Calculated properties

r2SCAN, for the best-conducting or the mean polarisation run on Bi2SnTe2 (R-3m) (remark: above a zero of ε1 at 1.81 eV that is too damped to count) finished: lowest plasmon resonance energy (max-conductivity or avg. polarization) = 15.47 eV
r2SCAN, for the best-conducting or the mean polarisation run on Ti2Mo3S10 (Cm), wavelength: 633, thickness: 10 (remark: above a zero of ε1 at 0.50 eV that is too damped to count) finished: lowest plasmon resonance energy (max-conductivity or avg. polarization) = 8.37 eV
PBEsol, for the best-conducting or the mean polarisation run on ZrPtP (P-6m2), wavelength: 633, thickness: 10 (remark: above a zero of ε1 at 1.48 eV that is too damped to count) finished: lowest plasmon resonance energy (max-conductivity or avg. polarization) = 18.80 eV
r2SCAN+rVV10, for the best-conducting or the mean polarisation run on SrGa3 (Cmcm), wavelength: 633, thickness: 10 finished: lowest plasmon resonance energy (max-conductivity or avg. polarization) = 12.69 eV
r2SCAN+rVV10, for the best-conducting or the mean polarisation run on BaIn4Sn4 (I4/mmm) (remark: above a zero of ε1 at 0.55 eV that is too damped to count) finished: lowest plasmon resonance energy (max-conductivity or avg. polarization) = 11.55 eV
r2SCAN, for the best-conducting or the mean polarisation run on ZrP2 (Pnma) (remark: above a zero of ε1 at 0.36 eV that is too damped to count) finished: lowest plasmon resonance energy (max-conductivity or avg. polarization) = 19.50 eV
r2SCAN, for the best-conducting or the mean polarisation run on CaNi2Si2 (I4/mmm) finished: lowest plasmon resonance energy (max-conductivity or avg. polarization) = 16.73 eV
r2SCAN+rVV10, for the best-conducting or the mean polarisation run on YTe2 (P4/nmm) finished: lowest plasmon resonance energy (max-conductivity or avg. polarization) = 16.40 eV
r2SCAN, for the best-conducting or the mean polarisation run on Li5Sn (P6/mmm) (remark: above a zero of ε1 at 1.81 eV that is too damped to count) finished: lowest plasmon resonance energy (max-conductivity or avg. polarization) = 10.92 eV
PBEsol, for the best-conducting or the mean polarisation run on SrPd2Al2 (I4/mmm), wavelength: 633, thickness: 10 (remark: above a zero of ε1 at 3.34 eV that is too damped to count) finished: lowest plasmon resonance energy (max-conductivity or avg. polarization) = 12.63 eV
r2SCAN, for the best-conducting or the mean polarisation run on BaNiGe (Pnma) finished: lowest plasmon resonance energy (max-conductivity or avg. polarization) = 10.64 eV
r2SCAN+rVV10, for the best-conducting or the mean polarisation run on AgGe2SbTe4 (P4/mmm) (remark: above a zero of ε1 at 0.14 eV that is too damped to count) finished: lowest plasmon resonance energy (max-conductivity or avg. polarization) = 16.55 eV
r2SCAN, for the best-conducting or the mean polarisation run on SrCu2Ga (R-3m), wavelength: 497, thickness: 10 finished: lowest plasmon resonance energy (max-conductivity or avg. polarization) = 3.21 eV
r2SCAN, for the best-conducting or the mean polarisation run on YBrF (P4/nmm) finished: lowest plasmon resonance energy (max-conductivity or avg. polarization) = 2.98 eV
r2SCAN, for the best-conducting or the mean polarisation run on PdPb (P63/mmc) finished: lowest plasmon resonance energy (max-conductivity or avg. polarization) = 8.67 eV
r2SCAN, for the best-conducting or the mean polarisation run on BaRuP (P4/nmm) finished: lowest plasmon resonance energy (max-conductivity or avg. polarization) = 10.34 eV
r2SCAN+rVV10, for the best-conducting or the mean polarisation run on Th2Pd2Se (I4/mmm), wavelength: 633, thickness: 10 finished: lowest plasmon resonance energy (max-conductivity or avg. polarization) = 12.56 eV
r2SCAN, for the best-conducting or the mean polarisation run on Nb22Cd5C22 (I4/mmm) (remark: above a zero of ε1 at 2.67 eV that is too damped to count) finished: lowest plasmon resonance energy (max-conductivity or avg. polarization) = 17.85 eV
r2SCAN, for the best-conducting or the mean polarisation run on MoI2F6 (Cmmm) finished: lowest plasmon resonance energy (max-conductivity or avg. polarization) = 3.66 eV
r2SCAN, for the best-conducting or the mean polarisation run on Cu2GeTe3 (Imm2) finished: lowest plasmon resonance energy (max-conductivity or avg. polarization) = 16.23 eV
r2SCAN+rVV10, for the best-conducting or the mean polarisation run on Li2PtTe (F-43m) finished: lowest plasmon resonance energy (max-conductivity or avg. polarization) = 5.48 eV
PBEsol, for the best-conducting or the mean polarisation run on CaPt2Ga2 (I4/mmm), wavelength: 633, thickness: 10 (remark: above a zero of ε1 at 4.72 eV that is too damped to count) finished: lowest plasmon resonance energy (max-conductivity or avg. polarization) = 13.35 eV
r2SCAN, for the best-conducting or the mean polarisation run on Lu3MgPd4 (Im-3m) finished: lowest plasmon resonance energy (max-conductivity or avg. polarization) = 12.33 eV
r2SCAN, for the best-conducting or the mean polarisation run on KCu4S3 (P4/mmm) finished: lowest plasmon resonance energy (max-conductivity or avg. polarization) = 1.05 eV
r2SCAN+rVV10, for the best-conducting or the mean polarisation run on Ga3Al (Cm), wavelength: 633, thickness: 10 finished: lowest plasmon resonance energy (max-conductivity or avg. polarization) = 14.04 eV
r2SCAN, for the best-conducting or the mean polarisation run on ZrPtGa (F-43m) finished: lowest plasmon resonance energy (max-conductivity or avg. polarization) = 14.41 eV
r2SCAN, for the best-conducting or the mean polarisation run on Ta3W5ReRu (P4mm) finished: lowest plasmon resonance energy (max-conductivity or avg. polarization) = 15.86 eV
r2SCAN, for the best-conducting or the mean polarisation run on LiRu2As (Fm-3m) finished: lowest plasmon resonance energy (max-conductivity or avg. polarization) = 1.89 eV
r2SCAN+rVV10, for the best-conducting or the mean polarisation run on CaIn2Te (I4/mmm) (remark: above a zero of ε1 at 2.89 eV that is too damped to count) finished: lowest plasmon resonance energy (max-conductivity or avg. polarization) = 12.84 eV
r2SCAN, for the best-conducting or the mean polarisation run on Nb2C (Pnma) (remark: above a zero of ε1 at 0.37 eV that is too damped to count) finished: lowest plasmon resonance energy (max-conductivity or avg. polarization) = 20.95 eV
r2SCAN, for the best-conducting or the mean polarisation run on ordered Zr0.5Ti0.5N (Fd-3m) finished: lowest plasmon resonance energy (max-conductivity or avg. polarization) = 2.97 eV
r2SCAN+D4, for the best-conducting or the mean polarisation run on Ti2Ta2S5 (R3m) finished: lowest plasmon resonance energy (max-conductivity or avg. polarization) = 22.24 eV